Calculated properties

compound, system, method, remark, result
otherwise H-terminated Ge(110), "reaction SiH3* + H* → SiH2* + H2(g) (elimination from an adsorbed fragment; the group's H leaves with the other site's H) at two bonded surface atoms (Ge-SiH3 and Ge-H), A = 1.36 nm² per surface cell", HSE06-D3(BJ)//r2SCAN+rVV10, not checked against measurements; other bonds change too, reverse activation energy from the adsorbed products 0.62 eV
theta-aluminum oxide, "N at the O position, global-minimum configuration found for each charge state", HSE06, the supercell may bias an open shell's anisotropy; not checked against measurements, "thermodynamic transition level ε(+1/0) relative to the valence band maximum at a hydrostatic volumetric strain of -1.5% 1.294 eV; thermodynamic transition level ε(+1/0) relative to the valence band maximum at a hydrostatic volumetric strain of +1.5% 1.342 eV; CTL (+1/0) referenced to the valence band edge, -2% in-plane biaxial strain on (001) 1.001 eV; CTL (+1/0) referenced to the valence band edge, +2% in-plane biaxial strain on (001) 1.591 eV; defect level E(+1/0) − E_v, uniaxially stressed along [100] to -1% strain 1.211 eV; defect level E(+1/0) − E_v, uniaxially stressed along [100] to +1% strain 1.422 eV"
reaction Mo(CH2CHCH2)Cp(CO)2* → Mo(CH2CCH2)Cp(CO)2* + H* on Mo(321), -, harmonic transition-state theory on RPBE//rev-vdW-DF2, "the barrier may be too low, as DFT didn't follow the whole path; the barrier may be far too high, as the path may not begin at the reactant's lowest pose", "log10 k_fwd (s⁻¹) at 200 °C 12.5; log10 k_fwd (s⁻¹) at 300 °C 12.6; log10 k_fwd (s⁻¹) at 400 °C 12.7; lg(k_rev/s⁻¹) at 300 °C, site-normalised, unit coverages 6.8; base-10 logarithm of the reactive sticking coefficient at 300 °C 0.0"
Ge dangling bond (back-bonds to two Ge and one Si) near the interface of SiO₂ on strain-relaxed Si₀.₂₅Ge₀.₇₅(001), "0.5 Å into the Si0.25Ge0.75 from interface 2, total charge 0, reaction: Ge• + H2 → Ge-H + H", r2SCAN+rVV10, "one path at one site in one model; the released atom ends up bonded, not free; the same calculation in HSE06 missed its lab check", "IS energy referenced to the separated reactants, neutral dangling bond and gas-phase H₂ -0.11 eV; reaction energy for infinitely separated reactants and products 1.44 eV"